DFT results

crystal & space group & functional & result \\
\hline
C5H6Cl2GaN & No. 2 & r2SCAN+rVV10 & effective mass of holes at 12° to the b-axis 5.3 m0; effective mass of holes at 19° to the bc-plane normal 9.5 m0; hole effective mass perpendicular to the ab plane 16 m0 \\
Ag3ScAs2O8 & No. 12 & DFT-r2SCAN & hole mass 6° off the ab-plane normal 2.8 m0; hole effective mass along the b axis 11 m0; hole effective mass mh* at 6° from [100] 21 m0 \\
K2PbCd2Te4 (potassium lead cadmium telluride) & No. 12 & r2SCAN+rVV10 & hole effective mass along the b axis 0.35 m0; effective hole mass along a direction tilted 2° from the c axis 0.54 m0; effective mass of holes at 2° to the bc-plane normal 16 m0 \\
intermetallic Rb2AuBi & No. 63 & r2SCAN+rVV10 & hole effective mass along the b axis 1.3 m0; mh* along c 2.5 m0; hole effective mass along a 2.8 m0 \\
Yb(IO3)3·2H2O & No. 2 & r2SCAN+rVV10 & hole effective mass mh* at 11° from [100] 5.8 m0; effective mass of holes at 9° to the b-axis 15 m0; hole mass 2° off the ab-plane normal 36 m0 \\
Fe2V4O13 & P21/c & r2SCAN+U & hole effective mass along the b axis 3.7 m0; hole effective mass mh* at 4° from [100] 6.1 m0; hole mass 4° off the ab-plane normal 45 m0 \\
FrMgAuS2 (francium magnesium gold sulfide) & No. 67 & r2SCAN+rVV10 & hole effective mass along a 0.23 m0; mh* along c 1.5 m0; hole effective mass along the b axis 21 m0 \\
Li2BeH4 (lithium beryllium hydride) & No. 121 & DFT-r2SCAN & hole effective mass mh* in the (001) plane 1.4 m0; mh* along c 0.86 m0 \\
Zn2Eu3Sb3O14 & No. 166 & DFT-r2SCAN & hole effective mass mh* in the (001) plane 3.1 m0; mh* along c 6.9 m0 \\
Mg2MnSe3 (magnesium manganese selenide) & No. 44 & r2SCAN+rVV10 & hole effective mass along the b axis 1.4 m0; mh* along c 2.4 m0; hole effective mass along a 6.6 m0 \\
Hg2NpO4 (mercury neptunium oxide) & No. 2 & r2SCAN+rVV10 & hole effective mass mh* at 24° from [100] 0.42 m0; hole effective mass along a direction 10° from [111] 1.7 m0; hole effective mass along a direction 4° from [11−1] 6.8 m0 \\
SrCrOsO6 (strontium chromium osmium oxide) & No. 149 & DFT-r2SCAN & hole effective mass mh* in the (001) plane 0.83 m0 \\
Y2ZrO5 & Pnma & DFT-r2SCAN & mh* along c 1.1 m0; hole effective mass along a 1.7 m0; hole effective mass along the b axis 1.9 m0 \\
RuZnLaSrO6 & No. 7 & DFT-r2SCAN & hole effective mass along the b axis 8.8 m0; hole effective mass mh* at 12° from [100] 13 m0; hole mass 12° off the ab-plane normal 18 m0 \\
SrBiGaO5 (strontium bismuth gallium oxide) & No. 15 & DFT-r2SCAN & hole effective mass along a direction 2° from [10−1] 2.0 m0; hole effective mass along a direction 3° from [101] 4.4 m0; hole effective mass along the b axis 8.9 m0 \\
CsTiPo2 & C2/c & r2SCAN+rVV10 & mh* along c 3.0 m0 \\
AgSnCl6 (silver tin chloride) & No. 12 & r2SCAN+rVV10 & hole effective mass along a direction 7° from [101] 4.7 m0; hole effective mass along the b axis 6.0 m0; hole effective mass along a direction 7° from [10−1] 45 m0 \\
C8H8Cu2N8 & No. 14 & r2SCAN+rVV10 & mh* along c 1.9 m0; hole effective mass along the b axis 9.9 m0; mh* normal to the bc plane 36 m0 \\
RbNdO2 (rubidium neodymium oxide) & No. 166 & DFT-r2SCAN & hole effective mass mh* in the (001) plane 2.3 m0; mh* along c 4.1 m0 \\
ZnMnF5 (zinc manganese fluoride) & No. 14 & r2SCAN+U & hole effective mass along the b axis 18 m0; hole mass 6° off the ab-plane normal 29 m0 \\
Pd2P2O7 & No. 12 & DFT-r2SCAN & hole effective mass along the b axis 3.4 m0; hole effective mass mh* at 17° from [100] 5.3 m0; hole mass 17° off the ab-plane normal 7.4 m0 \\
Ba(BF4)F & Pmn21 & DFT-r2SCAN & mh* along c 10 m0; hole effective mass along a 14 m0 \\
FrMnCl3 (francium manganese chloride) & No. 194 & r2SCAN+U+rVV10 & hole effective mass mh* in the (001) plane 6.5 m0 \\
LiRaP (lithium radium phosphide) & No. 62 & r2SCAN+rVV10 & hole effective mass along the b axis 0.52 m0; hole effective mass along a 1.1 m0; mh* along c 1.2 m0 \\